First-principles data

RPBE ΔSCF on r²SCAN+rVV10 geometries predicts that a Mo atom (in ClMoO2; bonded to 2 O and Cl, and to 2 W of the surface) of reacted MoO2Cl2 (split into ClMoO2 (on W) and Cl (on W)) on W(110), with half a layer of O in threefold hollows (2×1) (coverage 0.88 per nm²) (remark: its lab check passed, but had no case like this; its calibration, in a metal, may not carry over; other products may be lower; less sure for a transition metal in a compound) has a Mo 3d5/2 binding energy (referenced to the Fermi level, calibrated to one measured line) of 228.86 eV.
PBEsol ΔSCF on r²SCAN+rVV10 geometries predicts that a surface Mo atom (bonded to O, H and 10 Mo; 1.2 Å below the adsorbate-free surface's top heavy atom) beside the adsorbed product of the step SiH3(NiPr2) → SiH3* + NiPr2* on Mo(110) surface with a 1/2 ML (2×1) oxygen overlayer in threefold sites (θ = 0.89 nm⁻²) (remark: its lab check passed, but had no case like this; the product may have lower forms) has a Mo 3d5/2 binding energy (referenced to the Fermi level, calibrated to one measured line) of 227.94 eV and a XPS chemical shift of Mo 3d5/2 from the substrate component of 0.05 eV.